Computed values

Q: What does DFT-r2SCAN give for a neutral missing O atom (site 6 of 6) in La2YScO6 (space group Pm, No. 6) (30-atom cell, from the pure elements)?
A: The E_f is 6.6 eV.